Calculated properties

When P63mc CdSe(10-10) on F-43m GaN(100) is calculated with r2SCAN+rVV10, the W_sep is 1.69 J/m^2, the closest atomic contact across the interface is 2.16 Å and the interfacial dipole energy is 1.28 eV.